DFT results

[rVV10] Al₂O₁₁Si₂Sn₂ in P1̄: mean nearest-neighbour (NN) distance of tin for a coordination number of 4 = 1.966 Å
[r2SCAN] O₃RhSr in Imma: ρ = 6.532 g/cm3, average distance from each atom to its closest neighbor = 2.083 Å, a = 5.497 Å, b lattice parameter = 7.832 Å, c-axis length = 5.633 Å, Rh-site bond length averaged over the 6 nearest neighbours = 2.001 Å
[r2SCAN] Mo2N in P-31m: density of electronic states g(E) within roughly 0.2 eV on either side of the Fermi level = 0.591 states/eV per atom
[HSE06] pyrite-type SnO2 in Pa-3, +0.5% uniaxial strain along [111]: calculated smallest direct gap = 2.743 eV, strain energy = 0.273 meV/atom, uniaxial tensile stress (negative in compression) = 1.599 GPa; vs measured: unstrained SnO2 (P42/mnm): band gap 3.5 eV (approximate)
[PET-OMAD-S (machine-learned potential)] BaPtS in P6₃/mmc (remark: without LO-TO splitting): ω_max(Γ) = 189 cm-1
[optPBE-vdW] ferroelectric lithium tantalate, P = 10 GPa: calculated E_g = 3.97 eV; vs measured: LiTaO3 (R3c) at ambient pressure: band gap 4.7 eV
[PET-OMat-S (machine-learned potential)] Au₂BaPd₃ in P6/mmm: lowest optical-branch frequency at the BZ center (negative for an imaginary mode) = 40.64 cm-1
[HSE06] VAg4 in Fmmm (remark: doubtful: a missing or small moment may come from starting with too little spin, or none): density of electronic states g(E) within roughly 0.4 eV on either side of the Fermi level = 0.555 states/eV per atom
[PET-OMAD-S (machine-learned potential)] TaNb2C3 in P-62c: VRH shear modulus G = 118.4 GPa, VRH-averaged elastic modulus E = 309.5 GPa, Γ-point frequency of the computational cell's topmost phonon branch = 765.0 cm-1, ν_H = 0.307, longitudinal wave velocity of the polycrystalline aggregate = 6.759 km/s, transverse acoustic velocity v_T in polycrystalline form = 3.564 km/s
[LDA] Cu₄HfPt in F4̄3m: density of electronic states g(E) within roughly 0.2 eV on either side of the Fermi level = 0.425 states/eV per atom
[HSE06] RhNi2Mg3 in P4/mmm: lowest optical-branch frequency at the BZ center (negative for an imaginary mode) = 116.1 cm-1
[PBEsol] F₆ScTl in R3̄: lowest optical-branch frequency at the BZ center (negative for an imaginary mode) = 77.47 cm-1
[PET-OMAD-S (machine-learned potential)] F₂HLi₃ in C2/c: transverse acoustic velocity v_T in polycrystalline form = 5.136 km/s, θ_D^el = 838.1 K
[r2SCAN] WMoRhAl9 in P312: density of electronic states g(E) within roughly 0.4 eV on either side of the Fermi level = 0.326 states/eV per atom
[vdW-DF3-opt1] TaRh3 in P63/mmc: formation energy = -0.60 eV atom⁻¹
[mTASK] Sr4As2N in I4/mmm (remark: doubtful: the average over energy may be far from the value at the Fermi level itself, and can even change the other way): density of electronic states g(E) within roughly 0.2 eV on either side of the Fermi level = 0.634 states/eV per atom